## short-circuited Mo(110)/Hf0.5Zr0.5O2(001)/Mo(110) capacitor with a polar Pca2_1 film, 8 cation planes thick, ordered alloy, bcc Mo strained to fit the film, abrupt single-domain model, polarization counted from cubic fluorite, polarized from bottom to top, with one O vacancy between cation planes 6 and 7 from the bottom, on a site that is fourfold in the bulk, one per 79 Å², neutral cell, planes counted from the interface that the polarization points away from
r2SCAN+rVV10 results
remark: not checked against measurements
out-of-plane polar cation-anion offset in cation plane 2: 0.26 Å
out-of-plane polar cation-anion offset in cation plane 3: 0.28 Å
out-of-plane polar cation-anion offset in cation plane 4: 0.28 Å
out-of-plane polar cation-anion offset in cation plane 5: 0.28 Å
out-of-plane polar cation-anion offset in cation plane 6: 0.28 Å
out-of-plane polar cation-anion offset in cation plane 7: 0.26 Å

## a shorted capacitor of polar (Pca21) Hf0.5Zr0.5O2 (001) between Ti-ended TiN(111) electrodes, 6 cation planes thick, ordered alloy, rock-salt TiN strained to fit the film, abrupt single-domain model, polarization counted from cubic fluorite, planes counted from the interface that the polarization points away from
r2SCAN+rVV10 results
remark: not checked against measurements; the film became distorted at an interface
out-of-plane polar cation-anion offset in cation plane 2: 0.24 Å
out-of-plane polar cation-anion offset in cation plane 3: 0.25 Å
out-of-plane polar cation-anion offset in cation plane 4: 0.25 Å
out-of-plane polar cation-anion offset in cation plane 5: 0.17 Å